Calculated properties

a-InGaZnO4 model prepared by cooling at 3 K/ps, O atom (bonded to 2 In, 1 Ga and 1 Zn at 1.85 to 2.51 Å), non-defective cell, melt-quench realization 3; r2SCAN with semicore states (remark: such values missed their lab check; a learned potential made the glass; the sign means little, as η is near 1); nuclear quadrupole coupling constant C_Q of ¹⁷O: 3.72 MHz